Calculated properties

crystal	symmetry	system	theory	remark	result
ordered Hf₀.₆Zr₀.₄S₂	C2/m	-	r²SCAN+D3(BJ)	-	hole eff. mass (directional harmonic avg.) 0.787 m_0
BiSbSeTe₂	P2/m	nanosheet, 1-layer slab	PBE+D3(BJ)	-	hole eff. mass (directional harmonic avg.) 0.256 m_0
WSSe	P3̄m1	nanosheet, number of layers: 2	PBE+D3(BJ)	-	hole eff. mass (directional harmonic avg.) 0.730 m_0
KRbPd3Te4	Fdd2	-	GGA-PBE	-	hole eff. mass (directional harmonic avg.) 0.724 m_0; E_mix (ref. Rb₂Pd₃Te₄ and K₂Pd₃Te₄, both Fddd) 1.217 meV/atom
ordered InTe₀.₂₅Se₀.₂₅S₀.₅	P3m1	-	r²SCAN+D3(BJ)-ATM	-	hole eff. mass (directional harmonic avg.) 0.355 m_0; Hill shear modulus 14.90 GPa; polycrystalline Young's modulus (Hill) 37.53 GPa; stiffness matrix element C11 70.18 GPa; stiffness matrix element C12 23.31 GPa; stiffness matrix element C13 11.35 GPa
Pb2SeS	-	sheet	WC	-	hole eff. mass (directional harmonic avg.) 0.156 m_0
In₃Ga₃S₂Se₄	Cm	-	rev-vdW-DF2	-	hole eff. mass (directional harmonic avg.) 0.196 m_0
Cs₄SnPbCl₁₂	P4/mmm	-	GGA-PBEsol	doubtful	hole eff. mass (directional harmonic avg.) 1.691 m_0
SnSb₂Te₄	R3̄m	nanosheet, 1-layer slab	rev-vdW-DF2	-	hole eff. mass (directional harmonic avg.) 0.172 m_0
PbPTe₃	R3̄	-	rev-vdW-DF2	-	hole eff. mass (directional harmonic avg.) 0.243 m_0
CaMgGe4O10	P1	-	GGA-PBEsol	-	hole eff. mass (directional harmonic avg.) 3.900 m_0; E_mix (ref. CaGe₂O₅ and MgGe₂O₅, both P1̄) 16.13 meV/atom
InGa2Al3As3P3	P1	-	GGA-PBEsol	-	hole eff. mass (directional harmonic avg.) 0.204 m_0; E_mix (ref. InGa₂Al₃As₆ and InGa₂Al₃P₆, both P1) 6.985 meV/atom